First-principles data

HSE06 hybrid DFT predicts that a carbon interstitial defect in melt-quenched amorphous Si3N4 (remark: this method missed its lab check in oxides; a learned potential made the glass) has a site-to-site standard deviation of the vertical transition level (+2 → +1) relative to the valence band maximum of 0.58 eV, a site-to-site standard deviation of the vertical transition level (+1 → 0) relative to the valence band maximum of 0.78 eV, a site-to-site standard deviation of the vertical transition level (0 → +1) relative to the valence band maximum of 0.38 eV, a site-to-site standard deviation of the vertical transition level (-1 → -2) relative to the valence band maximum of 0.81 eV and a site-to-site standard deviation of the vertical transition level (-2 → -1) relative to the valence band maximum of 0.23 eV.